First-principles data

Within HSE06 hybrid DFT, Ti2V2N3 (space group C2/m) is found to have a calculated band gap of 0.0 eV. Within HSE06 hybrid DFT, Ba4SeS2Te (space group Pmmm) (+0.5% uniaxial strain along [001]) is found to have a calculated band gap of 2.7 eV. PtCaGeSi2 (space group Fmm2) was studied in optB88-vdW, where its V/N equals 19 Å³/atom. Within r²SCAN+D3(BJ), Tl2O2FI (space group Pmm2) is found to have a V/N of 20 Å³/atom. Ag2CdZrS4 (space group I-42m) was studied in HSE06 hybrid DFT, where its calculated direct gap Eg,dir equals 2.565 eV and its harmonic average of the effective mass of holes over crystal directions equals 1.386 m₀. BeMg4Se5 (space group I-4) was studied in optB88-vdW, where its calculated direct gap Eg,dir equals 2.785 eV. Within DFT-LDA, InYBr6 (space group C2) is found to have a me* of 0.54 m₀. Within r2SCAN meta-GGA, CuAu2PS4 (space group I-4) is found to have a wavenumber of the lowest-lying optical phonon at the Brillouin zone centre (negative if imaginary) of -31.64 cm-1.